Computed values

1. W(CH₃)₆ adsorbed on the Si-terminated (112) surface of tetragonal WSi₂: rev-vdW-DF2 d_max(W-C) within the adsorbate 2.19 angstrom